Within r2SCAN on HSE06 geometries, a titanium substitutional on boron (Ti_B) in boron nitride (No. 216) (charge 0, spin 1/2, about D2d symmetry, nucleus: B with 4 N at 1.56 to 1.57 Å, 3.61 Å from the atom with the most spin, mean of 4 alike) is found to have an e²qQ/h for ¹¹B of -0.05 MHz and a Voronoi atomic spin population ρ of 0.000 electrons.